Computed values

Crystal	Space group	Case	Theory	Result
K<sub>2</sub>TiN<sub>2</sub> (potassium titanium nitride)	#164	+2.4% (0001) biaxial strain	PET-OMat-S (machine-learned potential)	strain-induced change in total energy 10.96 meV/atom; ⟨σ<sub>∥</sub>⟩ (tension positive) 3.654 GPa
Zr<sub>6</sub>CuSn intermetallic	#200	ε_[111] = +2%, uniaxial	SevenNet-l3i5 (machine-learned potential)	strain-induced change in total energy 1.168 meV/atom; uniaxial stress σ (positive in tension) 0.897 GPa
LaAlS<sub>3</sub> (lanthanum aluminum sulfide)	#167	ε_[1-100] = +3%, uniaxial	r2SCAN meta-GGA	strain-induced change in total energy 4.662 meV/atom; uniaxial stress σ (positive in tension) 2.473 GPa
Br<sub>6</sub>SbSnTl	#149	-1.2% (0001) biaxial strain	r2SCAN meta-GGA	strain-induced change in total energy 0.841 meV/atom; ⟨σ<sub>∥</sub>⟩ (tension positive) -0.278 GPa
Cu3Au-type Ni<sub>3</sub>Pt	-	shear strain of +3.6% between the [110] and [001] directions	MEAM (force field)	strain-induced change in total energy 5.511 meV/atom; shear stress τ 4.104 GPa
FHOSr	#186	shear strain of +4.5% between the [1-100] and [11-20] directions	DFT (PBEsol)	strain-induced change in total energy 1.606 meV/atom; shear stress τ 0.864 GPa
CoAgCu3	R3m	-3% biaxial strain in the (0001) plane	EAM (force field)	strain-induced change in total energy 17.04 meV/atom; ⟨σ<sub>∥</sub>⟩ (tension positive) -7.617 GPa
CdGa<sub>4</sub>Sb<sub>4</sub>Se	#160	+1.6% (0001) biaxial strain	PET-MAD-S 1.6 (machine-learned potential)	strain-induced change in total energy 4.602 meV/atom; ⟨σ<sub>∥</sub>⟩ (tension positive) 1.552 GPa
BaAl<sub>2</sub>O<sub>4</sub> (barium aluminum oxide)	#182	+2.4% (0001) biaxial strain	DFT (PBEsol)	strain-induced change in total energy 9.260 meV/atom; ⟨σ<sub>∥</sub>⟩ (tension positive) 4.114 GPa
Pd<sub>6</sub>Se (palladium selenide)	#166	under uniaxial strain of +2% in the [1-100] direction, other dimensions fixed	PET-OMat-S (machine-learned potential)	strain-induced change in total energy 3.619 meV/atom; uniaxial stress σ (positive in tension) 3.535 GPa
KAuPSe3	C2/m	+2.4% uniaxial strain along [100]	MACE-MPA-0 (machine-learned potential)	strain-induced change in total energy 0.848 meV/atom; uniaxial stress σ (positive in tension) 0.369 GPa
beta-tungstia	#60	-1% (001) biaxial strain	r2SCAN meta-GGA	strain-induced change in total energy 0.394 meV/atom; ⟨σ<sub>∥</sub>⟩ (tension positive) -0.817 GPa